First-principles data

Calculations on a neutral missing Se atom (VSe) (site 1 of 2) in Se3 Te1 Zn4 [Pmm2] (32-atom cell, from the pure elements) with SCAN+rVV10 (remark: doubtful: it includes the strain energy of another functional's geometry) yield an E_f of 2.62 eV. Calculations on neutral interstitial N (N_i) in Ba1 Ge1 Rh1 Sr1 [R3m] (28-atom cell, from the pure elements) with PET-OMAD-S (machine-learned potential) yield an E_f of 0.36 eV. Calculations on a neutral Ba-on-Ga antisite (11-fold site) in BaNi4Ga6 [P-6m2] (33-atom cell, from the pure elements) with hybrid DFT (HSE06) (remark: doubtful: it includes the strain energy of another functional's geometry) yield an E_f of 2.87 eV. Calculations on a neutral missing Cs atom (VCs) in Cs1 H6 Ir1 Pb1 [P3m1] (72-atom cell, from the pure elements) with hybrid DFT (HSE06) (remark: doubtful: it includes the strain energy of another functional's geometry) yield an E_f of 2.97 eV. With DFT-PBEsol, we obtain for a neutral Hf vacancy in HfNbRh6 [P4/mmm] (32-atom cell, from the pure elements) an E_f of 5.70 eV. With MACE-MPA-0+D3(BJ) (machine-learned potential), we obtain for a neutral Ga vacancy (site 2 of 6) in Ga8As3Sb5 [Amm2] (32-atom cell, from the pure elements) an E_f of 1.47 eV. Calculations on a neutral V-on-Mg antisite (site 2 of 3) in Mg3VO4 [P2/c] (32-atom cell, from the pure elements) with hybrid DFT (HSE06) (remark: doubtful: it includes the strain energy of another functional's geometry) yield an E_f of 0.70 eV. With SevenNet-0 (machine-learned potential), we obtain for a neutral missing Pd atom (VPd) in Ba2 In1 Pd3 [R-3m] (24-atom cell, from the pure elements) an E_f of 1.11 eV. Calculations on neutral S on the Se site (SSe) (site 2 of 5) in Mo4 S2 Se5 Te1 [P3m1] (36-atom cell, from the pure elements) with MACE-MPA-0 (machine-learned potential) (remark: doubtful: it includes the strain energy of another functional's geometry) yield an E_f of -0.31 eV. With DFT-PBEsol, we obtain for a neutral O vacancy (site 4 of 4) in Sn6GeO8 [P63mc] (30-atom cell, from the pure elements) an E_f of 3.37 eV. Calculations on a neutral missing Pd atom (VPd) (next to 10 Au and 2 Pd) in Au7 Pd3 [C2/m] (30-atom cell, Au-rich) with DFT-PBEsol yield an E_f of 0.77 eV. Calculations on a neutral Sb-on-Al antisite (next to 1 As and 3 P) in Al4PAsSb2 [R3m] (32-atom cell, from the pure elements) with DFT-PBEsol yield an E_f of 1.89 eV.